1. ordered GeSe$_{0.5}$Te$_{0.5}$ (space group R$\bar{3}$m): HSE06@PBE calculated smallest direct gap 0.437 eV
2. NiAl (space group R-3m), +4.5% biaxial strain in the (0001) plane, other dimensions held: GGA-PBE density of states within about 0.2 eV of the Fermi level 0.428 states/eV per atom, mean Fermi velocity 6.204 10⁵ m/s, energy relative to the unstrained cell 46.45 meV/atom, mean in-plane stress, positive in tension 11.37 GPa